- RuPt4Ni3 (I4/mmm): DFT-r2SCAN ΔHf -0.05 eV per atom